Computed values

Formula; Symmetry; Case; Theory; Remark; Result
CuGeIn₂O₅; P3m1; -; r2SCAN+rVV10; -; formation energy from the elements -1.19 eV per atom
hafnium niobium molybdenum carbide Hf₂Nb₃MoC₄; P3m1; -; rMS-RPBEl; -; mean atomic volume 13.7 A^3/atom
Hf3VSe7Te; P3m1; -; optB88-vdW; -; magnetization M 0.10 Bohr magnetons per atom
B₃Ca₅FO₉; Cm; sheared by +4.5% between the [100] and [010] axes; DFT (r2SCAN); doubtful; hole effective mass (harmonic mean over directions) 3.445 m_0
ordered In₀.₅Al₀.₅N; P-4m2; at 2 GPa; DFT-PBEsol; -; electron band mass 0.16 m_0
Mn-Ni-Sn compound MnNiSn; P6₃/mmc; -; DFT (LDA); -; "DOS near EF (about ±0.2 eV) 0.764 states/eV per atom; electron spin polarization in an energy window around EF -31.16 %; maximum local spin moment 2.762 Bohr magnetons; MAE per atom (> 0 for easy axis) 0.072 meV atom⁻¹; MCA energy density (+ easy axis, − easy plane) 0.842 MJ/m³; orbital part of the moment on the most strongly magnetic element 0.015 Bohr magnetons"
SnTi3C2Se2; P3m1; -; N12; -; calculated energy band gap 0.00 eV
Cr2AgSe4; Fd-3m; spins parallel; DFT (r2SCAN); -; magnetization M 0.76 Bohr magnetons per atom